Computed values

CuAl$_3$ (#223) | HSE12s | calculated band-gap energy 0.00 eV
Ga2AlP2Sb (I-4m2), at 4.5 GPa | WC | calculated band-gap energy 0.53 eV
HfAlSi (#153) | DFT-HSE06 | calculated band-gap energy 0.00 eV
Al$_2$Ga$_2$P$_2$BiSb (#25) | HISS | calculated band-gap energy 0.91 eV